First-principles data

At the r²SCAN+rVV10 level, La7Te8 (space group Fm-3m, cubic) shows a volume of 35.6 Å^3/atom.
According to r²SCAN, BaBi6O (space group R-3m) has a net magnetization of 0.00 μB per atom.
At the r²SCAN level, SrTi(BO3)2 (space group R-3, rhombohedral) shows a rigidity modulus of 54 GPa and a Young's modulus of elasticity of 141 GPa.
According to r²SCAN, NaRhS2 (space group R-3m, rhombohedral) has a bulk modulus B of 74 GPa.
At the G₀W₀@r²SCAN level, Mg5Zn2Se7 (space group P3m1, trigonal) shows a calculated G₀W₀ quasiparticle gap to which the spectrum is aligned of 1.56 eV and a calculated G₀W₀ quasiparticle band gap of 1.56 eV.
According to r²SCAN, the (010) surface of ScHfTiN3 (space group Imm2) has a surface energy per unit area of 1.56 J/m^2.
According to Boltzmann equation in PET-MAD, on a structure that the potential relaxed and DFT didn't, CaNb2O4 (space group Pmm2, orthorhombic) (temperature: 300) has a κ-weighted median phonon MFP (MLIP, BTE, 300 K) of 60.5 nm, a κ_ph(300 K) along a from Boltzmann transport with a machine-learned force field of 25.91 W/(m K), a lattice contribution to the thermal conductivity along b at 300 K (Boltzmann transport, ML interatomic potential) of 10.87 W/(m K) and a MLIP-based BTE lattice thermal conductivity along c at 300 K of 28.01 W/(m K).
According to HSE06+D3, AgGaTe2 (space group R3m) has a net magnetization of 0.00 μB per atom.